[r2SCAN, harmonic] tetragonal HfZr4C5 [No. 139], element: C: one-dimensional root-mean-square displacement of carbon at 298 K from r2SCAN = 0.06 Å